DFT results

Na5Nd4Si4O16F [I-4], magnesium on the neodymium site, optimal growth conditions for forming the defect by r²SCAN with HSE06 band edges (remark: further charges may be stable) → E_f(q = 0, EF = E_VBM) 1.83 eV, E_f(q = -1, EF = E_VBM) 3.74 eV
C21H14BrClN2 [P-1] by r²SCAN+rVV10 with HSE06 band edges → p-type pinning level above the valence band edge 1.04 eV, EC − EF at the n-type dopability limit 2.04 eV